## N(CH3)2 adsorbed on Si-terminated TaSi2(10-12) precovered with 11.8 Si per nm², 1.53 nm² cell
rev-vdW-DF2 results
shortest adsorbate-to-substrate N–Si bond distance: 1.73 Å
longest C-H bond length in the adsorbate: 1.11 Å
intra-adsorbate C–N bond length: 1.46 Å